Simulation summary

compound	space group	theory	remark	formation energy [eV per atom]
VRhCoIr	Pmmm, #47	MS-PBEl	doubtful: it includes the strain energy of another functional's geometry	-0.4